r2SCAN+rVV10 with HSE06 band edges gives monolayer MoTe<sub>2</sub> on a PdTe<sub>2</sub> electrode (remark: this method failed a lab check: a barrier's change between two contacts, against spectra) an electron barrier of 0.833 eV and a hole barrier of 0.542 eV.
r2SCAN+rVV10 with HSE06 band edges predicts that a RhTe (10-11) (P6<sub>3</sub>/mmc) contact on La<sub>3</sub>TaO<sub>7</sub> (110) (Cmcm) (remark: this method failed a lab check: a barrier's change between two metals on one substrate) has an electron barrier of 2.62 eV and a hole barrier of 2.31 eV.
r2SCAN with hybrid band edges gives a-Al<sub>0.8</sub>Sc<sub>0.2</sub>O<sub>0.91</sub>N<sub>0.39</sub>/GaN (remark: a learned potential made the glass; this method failed a lab check: barrier for electrons) an electron barrier of 1.613 eV.
r2SCAN+rVV10 with HSE06 band edges gives a VTc (111) (Pm-3m) contact on NiBr<sub>2</sub> (0001) (R-3m) (remark: this method failed a lab check: a barrier's change between two metals on one substrate) an electron barrier of 1.05 eV and a hole barrier of 2.23 eV.
r2SCAN with HSE06 band edges predicts that AlGaN<sub>2</sub> (0001) contacted by TiZn<sub>3</sub> (remark: this method failed its lab check) has an electron barrier of 1.54 eV and a hole barrier of 2.64 eV.
r2SCAN with hybrid band edges gives a-Hf<sub>0.8</sub>B<sub>0.2</sub>O<sub>1.38</sub>N<sub>0.35</sub>/GaN (remark: a learned potential made the glass; this method failed a lab check: barrier for electrons) an electron barrier of 1.559 eV.
r2SCAN with HSE06 band edges gives β-Ga<sub>2</sub>O<sub>3</sub> (100) contacted by RuGa (remark: this method failed its lab check) an electron barrier of 0.01 eV and a hole barrier of 4.17 eV.
r2SCAN with HSE06 band edges gives InAlAs<sub>2</sub> (001) contacted by Cd (remark: this method failed a lab check: a barrier's change between two contacts on one III–V crystal; this method failed a lab check: a barrier's change between two nitrides or other such compounds on Si or Ge) an electron barrier of 0.87 eV and a hole barrier of 0.49 eV.
r2SCAN with HSE06 band edges gives ZrRu on Ge(001) (remark: this method failed its lab check) an electron barrier of 0.50 eV and a hole barrier of 0.15 eV.
r2SCAN with hybrid band edges predicts that amorphous Al0.8Si0.2O1.37N0.15 on GaN (remark: a learned potential made the glass; this method failed a lab check: barrier for electrons) has an electron barrier of 2.946 eV.
r2SCAN+rVV10 with HSE06 band edges gives I41/amd Sn(100) on P-4m2 AlInP2(100) [zincblende (110)] (remark: this method failed a lab check: a barrier's change between two metals on one substrate) an electron barrier of 1.04 eV and a hole barrier of 1.15 eV.
r2SCAN+rVV10 with HSE06 band edges predicts that Pm-3m NbIr3(111) on P63/mmc WSe2(0001) (remark: this method failed a lab check: a barrier's change between two metals on one substrate) has an electron barrier of 0.48 eV and a hole barrier of 0.94 eV.
r2SCAN+rVV10 with HSE06 band edges predicts that a Mo<sub>2</sub>C (010) (Pbcn) contact on GaN (10-10) (P6<sub>3</sub>mc) (remark: this method failed a lab check: a barrier's change between two metals on one substrate) has an electron barrier of 0.70 eV and a hole barrier of 2.50 eV.
r2SCAN with HSE06 band edges gives AlN (0001) contacted by Ta<sub>5</sub>Si<sub>3</sub> (remark: this method failed its lab check) an electron barrier of 2.56 eV and a hole barrier of 3.05 eV.
r2SCAN+rVV10 with HSE06 band edges predicts that monolayer PtS<sub>2</sub> on an Au (111) electrode (remark: this method failed a lab check: a barrier's change between two contacts, against spectra) has an electron barrier of 0.834 eV and a hole barrier of 1.816 eV.
r2SCAN+rVV10 with HSE06 band edges predicts that R-3m Sb(0001) on P-3m1 La2O3(0001) (remark: this method failed a lab check: a barrier's change between two metals on one substrate) has an electron barrier of 3.23 eV and a hole barrier of 2.04 eV.